Calculated properties

crystal & space group & system & theory & remark & result \\
\hline
amorphous In-Zn-O with In:Zn = 1:1 & - & H atom (of a hydroxyl; nearest O at 1.065 and 1.36 Å; its O has In at 2.15 Å (which has 6 O), In at 2.24 Å (5 O), In at 2.36 Å (6 O)) at interstitial H (charge +1; as a hydroxyl; nearest metals In at 2.6 Å, In at 2.6 Å, In at 2.7 Å, In at 2.8 Å and In at 2.8 Å) & LAK on r²SCAN geometries & such values missed their lab check, which had only other elements; a learned potential made the glass; includes a lasting rearrangement of the glass & quadrupolar coupling C_Q(²H) 0.081 MHz; electric field gradient asymmetry parameter 0.03 \\
β-Ga$_2$O$_3$ & C2/m, monoclinic & C$_{O}$, charge +1, spin 1/2, on the O site with 3 Ga at a mean 1.87 Å, about Cs symmetry, nucleus: Ga with 5 O at 1.90 to 2.07 Å, 2.99 Å from the atom with the most spin & hybrid DFT (HSE06) & this charge is never the stable one; the isotropic part lacks core polarization & A$_{iso}$(⁶⁹Ga) 30.9 MHz; Ga-69 dipolar hyperfine constant A$_{dip}$ (A∥ = A$_{iso}$ + 2A_dip) 1.96 MHz \\
H-terminated Si(100)-(2×1) (one H per dimer atom) & - & Hf atom (in C3H9HfO3; bonded to 3 O, and to Si of the surface) of the adsorbed product of the step Si-H* + Hf(OMe)4 → Si-Hf(OMe)3* + MeOH, at a coverage of 0.85/nm² & HSE06 ΔSCF on r²SCAN+rVV10 geometries & not checked against measurements; the product may have lower forms; less sure, as electrons probably drifted into a level that the hole pulls down; less sure for a transition metal in a compound & core-level Hf 4f7/2 binding-energy shift (relative to Hf bonded to 4 O in gaseous Hf(OMe)4) -0.74 eV \\
loss of one H atom from adsorbed CH$_3$NHC to the Mo(110) surface, leaving CH$_3$NC* and H* & - & - & r²SCAN+rVV10//rev-vdW-DF2 & not checked against measurements & ΔE$_{rxn}$ (species adsorbed separately) -0.79 eV \\
P–Mo pair (neutral atoms, isolated) & - & lowest of the calculated electronic states & scalar-relativistic r²SCAN & - & energy of the next electron configuration found above the lowest at 0.2 Å separation 0.26 eV; energy of the next electron configuration found above the lowest at 0.25 Å separation 0.44 eV; energy of the next electron configuration found above the lowest at 0.3 Å separation 0.52 eV; energy of the next electron configuration found above the lowest at 0.35 Å separation 0.49 eV; energy of the next electron configuration found above the lowest at 0.4 Å separation 0.81 eV; energy of the next electron configuration found above the lowest at 0.6 Å separation 0.67 eV \\
fluorinated monoclinic HfO2(-111), with 18.3 F per nm² & - & reaction Hf* + F* + HCl(g) → HfCl* + HF(g) at a top Hf atom (originally bonded to already come out onto the surface, 6.3 Å from its site, and has 6 F), in a rebuilt form of the surface, 1.31 nm² cell & HSE06-D3(BJ)//r²SCAN+rVV10 & not checked against measurements; the surface has many rebuilt forms, and lower ones may exist; the surface is metastable, as it has a lower form & ligand uptake energy (negative = exothermic) 0.13 eV \\
gas-phase ion-pair formation e⁻ + BMe2(CH2tBu) → BMe(CH2tBu)⁺ + CH3⁻ + e⁻ & - & - & r²SCAN-D4//ωB97X-D3(BJ) & not checked against measurements & thermochemical threshold at 0 K 9.92 eV \\
tetragonal Be$_{12}$Co & I4/mmm, tetragonal & cell and coordinates from the r²SCAN meta-GGA & LAK + Boltzmann transport with a constant mean free path & the same calculation in r2SCAN missed its lab check & Hall carrier density at 295 K from the absolute value of the average Hall coefficient 3.50 ×10²² cm⁻³; Hall mobility per nanometre of carrier mean free path (T = 295 K) 0.887 cm²/(V s) \\
rutile-type IrO$_2$ & - & cell and coordinates from the r²SCAN meta-GGA & r²SCAN+SOC + Boltzmann transport with a constant mean free path & the same calculation in r2SCAN missed its lab check & Hall carrier density at 295 K from the absolute value of the average Hall coefficient 16.2 ×10²² cm⁻³; Hall mobility per nanometre of carrier mean free path (T = 295 K) 0.267 cm²/(V s) \\
MoOCl$_3$/Mo$_5$Si$_3$(110) (Si-terminated) & - & - & detailed balance with unit sticking on optB88-vdW//rev-vdW-DF2 & the same calculation in rev-vdW-DF2 missed its lab check on binding energies; a bond is so stretched that an adsorbate may be little more than its pieces & log10 k$_{des}$ (s⁻¹) at 200 °C -15.0; log10 k$_{des}$ (s⁻¹) at 300 °C -9.0; log10 k$_{des}$ (s⁻¹) at 400 °C -4.8 \\
gaseous Mg(SiH3)2 & - & name: bis(silyl)magnesium & ωB97M-V//ωB97X-D3(BJ) & - & Si 3p contribution to the orbital from which the electron is removed in vertical ionisation 74 %; Si 3s contribution to the orbital from which the electron is removed in vertical ionisation 10 %; H 1s contribution to the orbital from which the electron is removed in vertical ionisation 7 %; share of the vertical-ionization hole orbital not accounted for by the isolated atoms' occupied shells 8 %; root-mean-square (RMS) radius of the orbital from which the electron is removed in vertical ionization 2.5 Å \\
rutile TiO$_2$ & - & (100) film clamped to the lattice of SnO2, space group Pnn2, the ideal rutile cell's axes & r²SCAN+rVV10 & not checked against measurements & a-axis length 4.352 Å; unit-cell edge length b 4.747 Å; length of lattice vector c 3.201 Å; V/Z 33.06 Å³ \\
adatom of oxygen on the (111)-oriented aluminum surface & - & O at 2.0 at./nm², strongest binding site & rev-vdW-DF2 & this method missed its lab check on pure metals & adsorption energy E$_{ad}$ of oxygen with μ_O = E(H$_2$O) − E(H$_2$) (gas-phase molecules, E$_{ad}$ < 0 exothermic) -2.05 eV \\
β-Si$_3$N$_4$(0001) surface with 6.0 NH$_2$ and 6.0 NH groups per nm² & - & O atom (in a molecule with no bond to the surface; bonded to H and C; donating an H bond to N) of intact adsorbed acetic acid, at a coverage of 0.67/nm² & r²SCAN ΔSCF on r²SCAN+rVV10 geometries & its lab check passed, but had no case like this & E$_B$(O 1s) (adsorbate-free surface E$_{vac}$ = 0, calibrated to one experimental line) 536.78 eV \\
amorphous Ga-Zn-O with Ga:Zn = 1:5 & - & Ga atom (neighbours O at 1.78, 1.81 and 1.89 Å; H at 1.66 Å; nearest metal Zn at 2.82 Å; 1.66 Å from the defect) at an O vacancy holding two H (charge 0; as two H on metals; the missing O was bonded to 2 Ga and 1 Zn; nearest metals Ga at 1.7 Å, Zn at 1.9 Å, Ga at 2.9 Å, Zn at 3.4 Å and Zn at 3.6 Å) & LAK on r²SCAN geometries & such values missed their lab check; a learned potential made the glass; includes a lasting rearrangement of the glass & ⁷¹Ga quadrupole coupling constant (C_Q) -22.3 MHz; electric field gradient asymmetry parameter 0.69 \\
W on Ga's site with added H near the interface of amorphous SiO2 on amorphous InGaZnO4 & - & 6.1 Å into the amorphous InGaZnO4 from interface 1 & hybrid DFT (HSE06) & one site in one model; the passivant doesn't stay bonded at the defect; this method missed its lab check & A$_{iso}$(183W) of the atom with the highest spin population, q = +3 -54.1 MHz \\
shorted metal-ferroelectric-metal structure of Pca2_1 Hf$_{0.5}$Zr$_{0.5}$O$_2$(001) with Mo(110) as top and bottom electrodes & - & 8 cation planes thick, ordered alloy, at +2% biaxial strain, bcc Mo strained to fit the film, abrupt single-domain model, polarization counted from cubic fluorite, at the interface that the polarization points toward & r²SCAN+rVV10 & not checked against measurements; the film reconstructed here & areal density of contacts between oxygen in the film and molybdenum in the electrode 13.3 per nm²; minimum distance between O in the film and Mo in the electrode 2.13 Å; mean contact distance d(O_film–Mo_electrode) 2.23 Å; areal density of contacts between zirconium in the film and molybdenum in the electrode 15.8 per nm²; minimum distance between Zr in the film and Mo in the electrode 2.73 Å; mean contact distance d(Zr_film–Mo_electrode) 3.28 Å \\
Si-alloyed anatase TiO$_2$ with 4 Si on the Ti sublattice per 8 formula units & - & SQS, no configurational averaging, zero-stress cell, space group: P2221, axes: ideal anatase, a ≤ b, single domain, strain-clamped, 0 K & DFT (LDA) & the same calculation in r2SCAN+rVV10 missed its lab check; a very soft mode makes the permittivity uncertain along one axis & orientationally averaged static dielectric constant 18.5; total (electronic + ionic) dielectric constant along a 20.7; static relative permittivity along the b axis 20.7; c-axis static dielectric constant 14.2 \\
one Ne atom on free-standing graphene with a six-atom hole (one ring) whose 6 rim atoms each carry one H & - & - & r²SCAN+rVV10 & - & zero-point contribution to the permeation TS energy with respect to the isolated gas-phase species 0.034 eV \\
NiSi$_2$(111) surface reaction SiH$_3$N(C(CH$_3$)(NCH(CH$_3$)$_2$))(CH(CH$_3$)$_2$) → iPr-amd + SiH$_3$ (Si termination, all species adsorbed) & - & iPr-amd: N,N'-diisopropylacetamidinate & harmonic transition-state theory on RPBE//rev-vdW-DF2 & the reactant is unbound in this method, so this means little & log₁₀ of the forward rate constant k$_f$ (s⁻¹) at 200 °C 2.3; log₁₀ of the forward rate constant k$_f$ (s⁻¹) at 300 °C 3.8; log₁₀ of the forward rate constant k$_f$ (s⁻¹) at 400 °C 4.8 \\
TiO$_2$:Sr,F (rutile, 1 Sr_Ti + 2 F_O in 8 f.u.) & - & lowest-energy configuration found, zero stress, space group Imm2, ideal rutile axes a ≤ b & r²SCAN+rVV10 & not checked against measurements & a-axis length 4.928 Å; unit-cell edge length b 4.928 Å; length of lattice vector c 2.997 Å; V/Z 35.89 Å³; maximum deviation of the cell angles from 90° 9.6 ° \\
a-InGaZnO$_4$ model prepared by cooling at 270 K/ps & - & O atom (bonded to 1 In, 1 Ga and 2 Zn; 3.30 Å from the defect) at interstitial H (charge -1; as H on metal; nearest metals Ga at 1.7 Å, Zn at 1.8 Å, Zn at 2.6 Å, In at 3.0 Å and Ga at 3.1 Å) & DFT (r2SCAN) & not checked against measurements; a learned potential made the glass; usually not the lowest form at this charge; without the cell's charged background, about 0.2 eV higher per unit of positive charge; with the core hole its sign may differ & initial-state contribution to the O 1s binding energy shift from the average over O atoms in the defect-free film 0.55 eV; initial-state O 1s core-level binding energy shift relative to the same atom in the defect-free structure -0.09 eV \\
gas-phase dissociative electron attachment e⁻ + InCl2(OPh) → InCl(OPh)⁻ + Cl & - & - & PBE0-D3(BJ)//ωB97X-D3(BJ) & not checked against measurements & thermochemical threshold at 0 K 0.26 eV \\
Mo(NH$_3$)F$_5$* dissociation to Mo(NH$_2$)F$_5$* and H* on the Mo/N termination of β-Mo$_2$N(001) & - & - & harmonic transition-state theory on r²SCAN+rVV10//rev-vdW-DF2 & the same calculation in rev-vdW-DF2 missed its lab check on barriers & log₁₀ of the forward rate constant k$_f$ (s⁻¹) at 200 °C 1.5; log₁₀ of the forward rate constant k$_f$ (s⁻¹) at 300 °C 3.6; log₁₀ of the forward rate constant k$_f$ (s⁻¹) at 400 °C 5.0 \\
gaseous Mg(acac)2(PMe3) & - & acac: acetylacetonato & PBE0-D3(BJ) & - & minimum Mg-O distance from the central atom to a ligand 1.972 Å; d$_{max}$(Mg-O), center to ligand 2.011 Å; interatomic distance between the central magnesium atom and the phosphorus atom of the ligand 2.681 Å; IAO atomic charge at the Mg centre 1.61 e; central-atom Mg charge from Bader charge analysis 1.76 e \\
clean Mo(110) vs. a-Si$_3$N$_4$, σ(NH$_2$) = 4.3 nm⁻², σ(NH) = 4.3 nm⁻² & - & initial uptake of Mo(CO)6 after the inhibitor trimethoxy(phenyl)silane (100 Pa; a layer with a one-molecule gap in each cell wherever it stays), 10 Pa precursor partial pressure & transition-state theory on optB88-vdW//r²SCAN+rVV10 (no better than guessing on published processes) & r2SCAN+rVV10 missed its lab check on sticking probabilities; first steps on ideal surfaces, not a film's selectivity; one patch of a glass that a learned potential made; the slab has a lower form; this approach missed its lab check on selectivity; uptake on Mo(110) may be too high & log10(R_Mo(110)/R_Si$_3$N$_4$) for uptake at 150 °C 10.4; log10(R_Mo(110)/R_Si$_3$N$_4$) for uptake at 250 °C 9.2; log10(R_Mo(110)/R_Si$_3$N$_4$) for uptake at 350 °C 8.4 \\
a-WO$_3$ with 4.1 OH/nm² (W native oxide model) & - & reaction C2H5O* → C2H4O + H* at a full inhibitor layer of ethanol (bound by EtOH + OH* → C2H5O* + H2O; 3.4 per nm²), in-plane cell area 1.46 nm² & transition-state theory on rev-vdW-DF2//r²SCAN+rVV10 & r2SCAN+rVV10 missed its lab check on layers' densities and losses; may be too low, as electrons probably enter the slab's coarsely sampled conduction band; one patch of a glass that a learned potential made; with estimated vibrations & common logarithm of the forward-reaction rate coefficient in s⁻¹ at 250 °C -6.4 \\
the transition state of the gas-phase protolysis Rh(C2H4)2Cp + HCl → Rh(C2H4)2Cl + CpH & - & singlet path & ωB97X-D3(BJ) & - & breaking Rh–C bond length 2.22 Å; Mayer bond order of the breaking Rh–C bond 1.83; breaking H–Cl bond length 1.85 Å; Mayer bond order of the breaking H–Cl bond 0.33; incipient Rh–Cl bond distance 3.35 Å; Mayer bond order (MBO) of the Rh–Cl bond being formed 0.19 \\
InGaZnO4 (R3m) with Se on 6.25% of the O sites (3.1×10²¹ cm⁻³) & - & crystal with Ga and Zn in separate layers, periodic array of neutral dopants, site beside 1 Ga and 3 Zn, at the undoped r2SCAN lattice, site symmetry 3m, no spin-orbit coupling & TASK on r²SCAN geometries & not checked against measurements; another form is close in energy, and other methods may prefer it & doped-to-undoped conduction band velocity ratio at the filling level for one electron per dopant, corrected for supercell band folding 0.99; unfolded CB spectral weight at E$_F$ assuming 1 e⁻ per dopant 83 %; selenium admixture in the conduction band at the level reached if each dopant gave one electron 2.3 %; replaced-atom character of the undoped conduction band at the energy corresponding to a filling of one electron per dopant 2.4 % \\
Mo5SiB2 & I4/mcm & r2SCAN structure & r²SCAN+SOC & - & ρλ along the a axis at constant λ 11.6 ×10⁻¹⁶ Ω m²; (ρ₀λ)_c, constant mean free path 8.88 ×10⁻¹⁶ Ω m²; ρλ product (constant mean free path, from the direction-averaged conductivity) 10.5 ×10⁻¹⁶ Ω m² \\
wurtzite-type Al$_{0.67}$Sc$_{0.33}$N containing 4.17 at.% substitutional phosphorus on an anion basis & - & zero stress, one Al$_{32}$Sc$_{16}$P$_2$N$_{46}$ special quasirandom structure (SQS), single-domain & DFT (r2SCAN) & the same calculation in r2SCAN+rVV10 missed its lab check & piezoelectric strain constant d$_{33}$ 13.9 pm/V; piezoelectric strain constant d$_{31}$ -5.0 pm/V; piezoelectric strain constant d$_{15}$ -2.4 pm/V; thin-film piezoelectric coefficient d33,f along c, substrate-clamped 8.78 pm/V \\
GaP & F-43m & Ge on Ga's site at the antiphase boundary on (110), after sliding sideways from the ideal structure, charge +1, relative to its site in the bulk & r²SCAN (VASP) & not checked against measurements; the reference site may not be converged & site energy at 0.9 Å from the fault center with 3 P and 1 Ga neighbors -0.409 eV; E$_{seg}$ (2.9 Å from the fault midplane, coordinated by 4 P) 0.058 eV; E$_{seg}$ (4.9 Å from the fault midplane, coordinated by 4 P) -0.032 eV; E$_{seg}$ (6.8 Å from the fault midplane, coordinated by 4 P) 0.038 eV \\